Simulation summary

Within r2SCAN+rVV10 with HSE06 band edges, Fm-3m Au(110) on Ia-3d Y3Al5O12(110) (remark: this method failed a lab check: a barrier's change between two metals on one substrate) is found to have a Schottky barrier height for electrons of 3.33 eV and a Schottky barrier height for holes of 2.91 eV.
a Cd0.5625Zn0.4375Se/Cd0.3125Mg0.6875S0.0625Se0.9375 heterostructure (substrate: Zn0.3125Cd0.6875Se(001)) was studied in HSE06 with spin–orbit coupling, where its CBO (Cd0.3125Mg0.6875S0.0625Se0.9375 relative to Cd0.5625Zn0.4375Se) equals 0.554 eV, its VBO (Cd0.5625Zn0.4375Se relative to Cd0.3125Mg0.6875S0.0625Se0.9375) equals 0.526 eV, its calculated Eg(Zn0.4375Cd0.5625Se) equals 1.64 eV and its calculated Eg(Cd0.3125Mg0.6875S0.0625Se0.9375) equals 2.72 eV.
Within r2SCAN+rVV10, Fm-3m LaTe(100) on Fm-3m MgO(100) is found to have a smallest cross-interface atomic separation of 2.95 angstrom and an interface dipole Δ of 0.674 eV.
Within DFT-r2SCAN, Tl on amorphous Al2O3 (remark: a learned potential made the glass; this method failed a lab check: effective work function on HfO₂) is found to have a Φm,eff of 3.78 eV.